Simulation summary

crystal & space group & case & functional & remark & result \\
\hline
Cu$_{7}$NaO$_{4}$ & C2/m, #12 & fluorine on the oxygen site (4-fold site), on 1 of 8 sublattice sites & r²SCAN & doubtful & net spin moment of the cell 0.959 μB \\
MnV2O6 & C2/m & neutral O vacancy (site 3 of 3), 27-atom cell & GGA-PBEsol & - & net spin moment of the cell 15 μB; largest spin moment on one atom 3.634 μB \\
ZrSi$_{3}$O$_{8}$ & C2, #5 & nitrogen on the oxygen site (site 2 of 4), on 1 of 16 sublattice sites & PW91 & - & net spin moment of the cell 1 μB; largest spin moment on one atom 0.530 μB \\
YTiSi & P4/nmm & neutral Ti vacancy, 24-atom cell & r²SCAN & doubtful & net spin moment of the cell 3.736 μB \\